First-principles data

Formula & Space group & Method & Principal component of the electric field gradient at the zirconium site [×10²¹ V/m²] & EFG asymmetry parameter η at the Zr site & Size of the Zr NMR quadrupolar coupling C_Q [MHz] & Highest NQR transition frequency for Zr [MHz] & Principal component of the electric field gradient at the titanium site [×10²¹ V/m²] & EFG asymmetry parameter η at the Ti site \\
\hline
PZT 50/50 & #8 & r2SCAN & 5.28 & 0.28 & 22.5 & 6.64 & 5.11 & 0.90 \\